First-principles data

[DFT-r2SCAN] lead vanadium oxide PbV4O12 in Pbcn, no. 60, (100) surface plane: specific surface energy = 0.24 J/m^2
[DFT-PBEsol] lithium copper sulfide Li2Cu5S5 in C2, no. 5, (31-1) surface plane: specific surface energy = 0.44 J/m^2
[DFT-r2SCAN] Y8P6N in Fm-3m, (100) surface: specific surface energy = 0.78 J/m^2
[DFT-r2SCAN] Ba3SiO (112) in I4/mcm, no. 140: specific surface energy = 0.53 J/m^2
[DFT-r2SCAN] lanthanum indium tin selenide LaInSn3Se5 in R3m, no. 160, (0001) surface plane: specific surface energy = 0.14 J/m^2
[r²SCAN+U] MnTiGeO5 (010) in P-1, no. 2: specific surface energy = 0.94 J/m^2
[DFT-r2SCAN] tantalum tungsten nitride TaW2N in P4/nmm, no. 129, (001) surface plane: specific surface energy = 1.49 J/m^2
[DFT-r2SCAN] Dy12Pb4B3C (100) in Im-3m, no. 229: specific surface energy = 1.10 J/m^2
[DFT-r2SCAN] NaBiSe2 in R-3m, (21-34) surface: specific surface energy = 0.36 J/m^2
[DFT-r2SCAN] W-Be compound WBe2 in Fd-3m, no. 227, (331) surface plane: specific surface energy = 3.72 J/m^2
[DFT-r2SCAN] half-Heusler MgAgAs (331): specific surface energy = 0.64 J/m^2
[DFT-PBEsol] zirconium nitride Zr2N in P42/mnm, no. 136, (101) surface plane: specific surface energy = 2.37 J/m^2